Relaxed structures from a DFT study of F at the coincidence interface of Cu(111) with C-terminated 3C-SiC(-1-1-1)

They can include metastable forms and reference structures, such as a clean host or a free molecule. Learned potentials proposed many of the starting structures, and made any amorphous part.

A slab (C36Cu91FSi36, net moment 8.8 μB), relaxed in r2SCAN with the first 31 atoms held:
164
Lattice="8.8487 2.1895 0 -6.3205 6.5684 0 0 0 35.66" pbc="T T F"
C 0.001 0 13.914
C 5.888 1.47 13.917
C -2.095 2.189 13.915
C 0.859 2.925 13.917
C 3.794 3.649 13.915
C -1.263 5.109 13.92
C 1.683 5.848 13.915
C 4.634 6.553 13.917
C -3.376 7.29 13.915
Si -0.4 1.71 14.564
Si 2.542 2.425 14.586
Si 5.479 3.177 14.586
Si -2.523 3.885 14.578
Si 0.427 4.629 14.578
Si 3.36 5.345 14.586
Si -4.638 6.062 14.564
Si -1.692 6.812 14.578
Si 1.25 7.555 14.564
Cu 0.001 0 16.609
Cu 1.297 2.202 16.744
Cu 6.296 2.211 16.744
Cu 3.789 6.535 16.744
Cu -1.202 2.198 16.786
Cu 3.759 2.184 16.779
Cu 2.542 4.412 16.779
Cu 5.08 4.352 16.779
Cu -3.814 6.511 16.786
Cu 1.227 6.617 16.786
Cu -2.509 4.326 16.877
Cu 0.038 4.421 16.877
Cu -1.317 6.58 16.877
C 0.002 0 6.5
C 2.951 0.73 6.5
C 5.9 1.459 6.5
C -2.106 2.189 6.5
C 0.844 2.92 6.5
C 3.794 3.649 6.5
C -4.212 4.379 6.5
C -1.263 5.109 6.501
C 1.687 5.839 6.5
Si -0.42 1.703 6.936
Si 2.53 2.433 6.936
Si 5.479 3.162 6.936
Si -2.526 3.892 6.937
Si 0.423 4.623 6.937
Si 3.373 5.352 6.936
Si -4.633 6.082 6.936
Si -1.684 6.812 6.937
Si 1.266 7.542 6.936
C -0.42 1.703 8.88
C 2.529 2.434 8.88
C 5.479 3.162 8.88
C -2.526 3.892 8.881
C 0.423 4.624 8.881
C 3.374 5.352 8.88
C -4.633 6.082 8.88
C -1.685 6.811 8.881
C 1.265 7.542 8.88
Si 1.266 1.216 9.495
Si 4.214 1.946 9.496
Si 7.165 2.676 9.495
Si -0.84 3.407 9.497
Si 2.109 4.137 9.496
Si 5.059 4.864 9.496
Si -2.948 5.594 9.497
Si 0 6.326 9.497
Si 2.951 7.055 9.495
C 1.266 1.216 11.391
C 4.211 1.945 11.393
C 7.165 2.676 11.391
C -0.837 3.407 11.393
C 2.11 4.139 11.393
C 5.06 4.863 11.392
C -2.949 5.591 11.393
C -0.001 6.329 11.393
C 2.951 7.055 11.39
Si 0.002 0 12.015
Si 5.897 1.464 12.023
Si -2.1 2.191 12.022
Si 0.85 2.92 12.023
Si 3.794 3.649 12.023
Si -1.263 5.109 12.028
Si 1.684 5.843 12.022
Si 4.634 6.563 12.023
Si -3.372 7.293 12.022
Cu 0.019 1.451 18.833
Cu -5.07 5.826 18.832
Cu 1.263 8.045 18.833
Cu 2.54 1.446 18.872
Cu 5.06 1.478 18.89
Cu -1.249 3.644 18.9
Cu 1.283 3.636 18.889
Cu 3.794 3.647 18.888
Cu 6.327 3.662 18.872
Cu -2.535 5.826 18.898
Cu -0.002 5.849 18.902
Cu 2.515 5.835 18.87
Cu 5.039 5.827 18.891
Cu 1.262 0.719 20.918
Cu -2.531 2.916 20.946
Cu 0.009 2.906 20.939
Cu 2.534 2.906 20.946
Cu 5.059 2.923 20.947
Cu 7.589 2.918 20.917
Cu -3.805 5.101 20.936
Cu 1.265 5.101 20.947
Cu 3.781 5.099 20.945
Cu -2.526 7.293 20.944
Cu 0.003 7.305 20.94
Cu 2.522 7.297 20.919
Cu -1.264 5.103 20.952
Cu -1.266 2.178 22.998
Cu 1.262 2.173 23
Cu 3.791 2.178 23.006
Cu 6.322 2.187 23
Cu -2.536 4.372 23
Cu -0.004 4.37 23.001
Cu 2.521 4.364 23.012
Cu 5.051 4.373 23.006
Cu -3.799 6.558 22.995
Cu -1.264 6.562 22.999
Cu 1.261 6.562 22.998
Cu 3.784 6.557 22.997
Cu 2.522 8.748 22.994
Cu -0.008 1.445 25.07
Cu 2.517 1.444 25.067
Cu 5.054 1.451 25.064
Cu -1.271 3.636 25.062
Cu 1.248 3.633 25.065
Cu 3.79 3.633 25.066
Cu 6.317 3.639 25.071
Cu -5.065 5.828 25.061
Cu -2.535 5.83 25.058
Cu -0.007 5.834 25.067
Cu 2.522 5.834 25.064
Cu 5.055 5.828 25.066
Cu 1.257 8.02 25.07
Cu 1.244 0.707 27.137
Cu -2.529 2.895 27.139
Cu -0.024 2.894 27.137
Cu 2.519 2.903 27.103
Cu 5.059 2.896 27.136
Cu -3.797 5.091 27.109
Cu -1.273 5.096 27.109
Cu 1.254 5.089 27.104
Cu 3.782 5.094 27.103
Cu -2.539 7.28 27.109
Cu -0.006 7.293 27.14
Cu 2.519 7.295 27.136
Cu 7.575 2.902 27.151
Cu 1.285 2.19 29.139
Cu 5.013 4.378 29.14
Cu 1.256 6.512 29.14
Cu 6.261 2.143 29.213
Cu -1.273 2.226 29.215
Cu 3.771 2.168 29.152
Cu -2.54 4.374 29.154
Cu -0.007 4.371 29.154
Cu 2.518 4.361 29.151
Cu -3.789 6.546 29.153
Cu -1.283 6.54 29.154
Cu 3.791 6.543 29.153
Cu 2.566 8.711 29.212
F 7.57 2.9 30.617

A slab (C36Cu90FSi36, net moment 8.8 μB), relaxed in r2SCAN with the first 31 atoms held:
163
Lattice="8.8487 2.1895 0 -6.3205 6.5684 0 0 0 35.66" pbc="T T F"
C 0.001 0 13.914
C 5.888 1.47 13.917
C -2.095 2.189 13.915
C 0.859 2.925 13.917
C 3.794 3.649 13.915
C -1.263 5.109 13.92
C 1.683 5.848 13.915
C 4.634 6.553 13.917
C -3.376 7.29 13.915
Si -0.4 1.71 14.564
Si 2.542 2.425 14.586
Si 5.479 3.177 14.586
Si -2.523 3.885 14.578
Si 0.427 4.629 14.578
Si 3.36 5.345 14.586
Si -4.638 6.062 14.564
Si -1.692 6.812 14.578
Si 1.25 7.555 14.564
Cu 0.001 0 16.609
Cu 1.297 2.202 16.744
Cu 6.296 2.211 16.744
Cu 3.789 6.535 16.744
Cu -1.202 2.198 16.786
Cu 3.759 2.184 16.779
Cu 2.542 4.412 16.779
Cu 5.08 4.352 16.779
Cu -3.814 6.511 16.786
Cu 1.227 6.617 16.786
Cu -2.509 4.326 16.877
Cu 0.038 4.421 16.877
Cu -1.317 6.58 16.877
C 0.002 0 6.5
C 2.951 0.73 6.5
C 5.9 1.459 6.5
C -2.106 2.189 6.5
C 0.844 2.92 6.5
C 3.794 3.649 6.5
C -4.212 4.379 6.5
C -1.262 5.109 6.501
C 1.687 5.839 6.5
Si -0.42 1.703 6.936
Si 2.53 2.433 6.936
Si 5.479 3.162 6.936
Si -2.526 3.892 6.937
Si 0.423 4.623 6.937
Si 3.373 5.352 6.936
Si -4.633 6.082 6.936
Si -1.684 6.812 6.937
Si 1.266 7.542 6.936
C -0.42 1.704 8.88
C 2.529 2.434 8.88
C 5.479 3.162 8.88
C -2.526 3.892 8.881
C 0.423 4.624 8.881
C 3.374 5.352 8.88
C -4.633 6.082 8.88
C -1.685 6.812 8.881
C 1.265 7.542 8.88
Si 1.266 1.217 9.495
Si 4.214 1.946 9.496
Si 7.165 2.676 9.495
Si -0.839 3.407 9.497
Si 2.109 4.137 9.496
Si 5.059 4.865 9.496
Si -2.948 5.594 9.497
Si 0 6.327 9.497
Si 2.951 7.055 9.495
C 1.266 1.216 11.391
C 4.212 1.946 11.392
C 7.165 2.676 11.39
C -0.837 3.407 11.393
C 2.11 4.139 11.392
C 5.061 4.863 11.392
C -2.949 5.591 11.393
C -0.001 6.329 11.393
C 2.951 7.055 11.39
Si 0.002 0 12.015
Si 5.897 1.465 12.023
Si -2.1 2.19 12.022
Si 0.85 2.92 12.023
Si 3.794 3.649 12.023
Si -1.263 5.109 12.028
Si 1.684 5.843 12.023
Si 4.634 6.563 12.023
Si -3.372 7.293 12.022
Cu 0.019 1.451 18.833
Cu -5.069 5.826 18.833
Cu 1.264 8.046 18.834
Cu 2.539 1.444 18.87
Cu 5.06 1.479 18.892
Cu -1.249 3.644 18.901
Cu 1.283 3.635 18.891
Cu 3.793 3.646 18.889
Cu 6.327 3.662 18.87
Cu -2.534 5.826 18.9
Cu -0.001 5.849 18.901
Cu 2.515 5.834 18.871
Cu 5.039 5.828 18.889
Cu 1.262 0.717 20.917
Cu -2.531 2.916 20.946
Cu 0.008 2.904 20.939
Cu 2.534 2.9 20.947
Cu 5.059 2.924 20.947
Cu 7.588 2.919 20.921
Cu -3.804 5.101 20.937
Cu 1.264 5.098 20.947
Cu 3.782 5.1 20.943
Cu -2.525 7.292 20.946
Cu 0.003 7.304 20.939
Cu 2.521 7.295 20.917
Cu -1.263 5.103 20.954
Cu -1.266 2.184 23.004
Cu 1.259 2.171 23.006
Cu 3.795 2.178 23.009
Cu 6.318 2.185 23
Cu -2.534 4.373 23.001
Cu -0.003 4.365 23.005
Cu 2.523 4.362 23.002
Cu 5.05 4.375 23.007
Cu -3.798 6.56 22.997
Cu -1.263 6.565 23.005
Cu 1.262 6.559 22.997
Cu 3.782 6.56 22.994
Cu 2.522 8.748 22.99
Cu -0.018 1.438 25.074
Cu 2.528 1.447 25.068
Cu 5.053 1.448 25.081
Cu -1.271 3.648 25.078
Cu 1.262 3.63 25.062
Cu 3.79 3.633 25.069
Cu 6.311 3.636 25.061
Cu -5.064 5.829 25.055
Cu -2.53 5.834 25.063
Cu -0.005 5.828 25.068
Cu 2.522 5.823 25.055
Cu 5.051 5.832 25.061
Cu 1.253 8.015 25.06
Cu 1.269 0.718 27.108
Cu -2.531 2.897 27.105
Cu -0.005 2.899 27.102
Cu 2.547 2.885 27.147
Cu 7.548 2.888 27.147
Cu -3.793 5.092 27.103
Cu 1.257 5.082 27.102
Cu 3.788 5.081 27.11
Cu -0.018 7.286 27.147
Cu 2.521 7.284 27.098
Cu 5.034 2.892 27.153
Cu -1.271 5.12 27.154
Cu -2.531 7.298 27.156
Cu 1.242 2.166 29.12
Cu 0.011 4.339 29.15
Cu 2.521 4.367 29.121
Cu 5.064 4.409 29.118
Cu -3.836 6.516 29.118
Cu 1.296 6.529 29.122
Cu 2.536 8.738 29.143
Cu -1.263 2.183 29.155
Cu 6.353 2.217 29.213
Cu -2.532 4.357 29.156
Cu -1.288 6.492 29.217
Cu 3.787 6.541 29.155
F 5.186 1.361 30.502
